Relaxed structures from a DFT study of these cases:
- rutile TiO2 with 2 Zn for Ti and 4 Ta for Ti in 12 formula units; lowest arrangement found, stress-free
- anatase TiO2 with 2 Zn for Ti and 4 Ta for Ti in 12 formula units; lowest arrangement found, stress-free
- α-PbO2-type TiO2 with 2 Zn for Ti and 4 Ta for Ti in 12 formula units; lowest arrangement found, stress-free

They can include metastable forms, forms that only their symmetry keeps from distorting, and reference structures, such as a clean host or a free molecule. Many lattices were held, and may come from another functional. Learned potentials proposed many of the starting structures, and made any amorphous part.

A crystal, started in the rutile structure (Ta2Ti3ZnO12), relaxed in PBEsol with the lattice free:
{"group": "Cmmm", "cell": {"a": 6.565, "b": 6.613, "c": 9.025}, "sites": [["O", "4g", 0.1884, 0, 0], ["O", "4j", 0, 0.3029, 0.5], ["O", "8n", 0, 0.2921, 0.1779], ["O", "8o", 0.1958, 0, 0.3383], ["Ta", "4l", 0, 0.5, 0.3253], ["Ti", "2d", 0, 0, 0.5], ["Ti", "4k", 0, 0, 0.1574], ["Zn", "2b", 0, 0.5, 0]]}

A crystal, started in the rutile structure (Ta2Ti3ZnO12), relaxed in r2SCAN+rVV10 with the lattice free:
{"group": "Cmmm", "cell": {"a": 6.555, "b": 6.591, "c": 9.057}, "sites": [["O", "4g", 0.1885, 0, 0], ["O", "4j", 0, 0.3028, 0.5], ["O", "8n", 0, 0.2928, 0.1778], ["O", "8o", 0.196, 0, 0.3383], ["Ta", "4l", 0, 0.5, 0.3252], ["Ti", "2d", 0, 0, 0.5], ["Ti", "4k", 0, 0, 0.1571], ["Zn", "2b", 0, 0.5, 0]]}

A crystal, started in the rutile structure (Ta2Ti3ZnO12), relaxed in LDA with the lattice free:
{"group": "Cmmm", "cell": {"a": 6.509, "b": 6.561, "c": 8.957}, "sites": [["O", "4g", 0.1896, 0, 0], ["O", "4j", 0, 0.3022, 0.5], ["O", "8n", 0, 0.292, 0.1767], ["O", "8o", 0.1954, 0, 0.3379], ["Ta", "4l", 0, 0.5, 0.3248], ["Ti", "2d", 0, 0, 0.5], ["Ti", "4k", 0, 0, 0.1572], ["Zn", "2b", 0, 0.5, 0]]}
